hexagonal MnLaO$_3$ [#194] / DFT-HSE06 / sizes of the largest moments within atomic spheres (Mn): 3.29 μB; vs observed: MnLaO3 (orthorhombic, Pnma): ordered moment = 3.7 μB (for Mn, 4.2 K)